Calculated properties

## Pd3Si2 (R-3m, #166), +1.2% (0001) biaxial strain
r2SCAN results
lowest q = 0 optical phonon frequency ν_opt (minus sign if imaginary): 59.85 1/cm

## CaAg2SiSe2S2 (C2, #5)
HSE06 results
density ρ: 4.509 g/cc
mean nearest-neighbour distance: 2.365 Å
cell length a: 10.18 Å
cell parameter along the b axis: 7.247 Å
cell parameter along the c axis: 6.915 Å
angle between the a and c axes of the conventional cell: 133.0 degrees